Computed values

| crystal | symmetry | case | method | remark | result | expt. |
|---|---|---|---|---|---|---|
| trigonal Hf6CNO | #149 | - | PET-OMAD-S (machine-learned potential) | - | softest optical mode frequency at q = 0 (negative if unstable) 93.52 1/cm | - |
| trigonal In6PSb5 | #156 | keeping the Ga6PSb5 lattice | r2SCAN+SOC | - | theoretical electronic band gap 0.00 eV | - |
| tetragonal Mo3Cr5 | #123 | - | PBEsol | - | G_VRH 112.2 GPa; aggregate Young's modulus Y (VRH) 296.5 GPa; C11 481.2 GPa; C12 162.2 GPa; C13 177.3 GPa; C33 484.1 GPa | - |
| trigonal Rb2LiRhBr6 | #164 | +3% [11-20] uniaxial strain, lateral dimensions fixed | PBEsol | - | elastic strain energy 1.949 meV/atom; longitudinal stress in uniaxial tension (+) or compression (−) 0.663 GPa | - |
| B1 VC | - | - | r2SCAN | - | lattice constant a 4.145 Å; ρ 5.873 g cm⁻³; average nearest-neighbor distance 2.072 Å; average distance d_avg from V to the 6 nearest atoms 2.072 Å | a = 4.182 Å (fcc, 298 K), density = 5.83 g/cm³ (fcc, from lattice parameter) |
| trigonal ScGaAlN3 | #156 | (0001) plane strained biaxially by -1.5% | PBEsol | - | V/N 9.4 Å³ per atom | - |
| rhombohedral Pb2CdSn2S5 | #166 | (0001) plane strained biaxially by -1.5% | r2SCANh | - | V/N 24.1 Å³ per atom | - |
| MoSi2-type Au2Al | - | (001) plane strained biaxially by +1% | r2SCAN | - | density of electronic states g(E) within roughly 0.2 eV on either side of the Fermi level 0.236 states/eV per atom; average v_F 12.03 10⁵ m/s; elastic strain energy 1.454 meV/atom; mean in-plane stress σ_∥ (positive = tensile) 1.372 GPa | - |
| GaAl2As3 | I-4m2 | at 1 GPa | LDA | - | theoretical smallest direct gap 1.302 eV | - |
| orthorhombic ZnIn2O4 | #74 | - | HSEsol | - | theoretical electronic band gap 1.97 eV | - |
| orthorhombic TaNb2HfN4 | #25 | - | TM | - | V/N 11.0 Å³ per atom | - |
| tetragonal CaRu2GeAs | #107 | keeping the SrRu2GeAs lattice | PBEsol | - | intrinsic resistivity at 300 K 29.2 micro-ohm cm | - |
| monoclinic Rb2Ag2ThO4 | #12 | - | r2SCAN | - | softest optical mode frequency at q = 0 (negative if unstable) 50.42 1/cm; one-third of the trace of the high-frequency dielectric tensor 4.039; static refractive index n(0) averaged over directions 2.010 | - |
| CoTiNi2N | P4/mmm | on the lattice of CoPtNi2N | PBEsol | doubtful | average nearest-neighbor distance 2.020 Å; ⟨d⟩ from the Ti site to its 12 NNs 2.652 Å | - |
| monoclinic Y2SiC2N6 | #12 | - | r2SCAN | - | V/N 13.3 Å³ per atom | - |
| SnSi2O6 | Ima2 | - | HSE06 | - | theoretical electronic band gap 5.20 eV | - |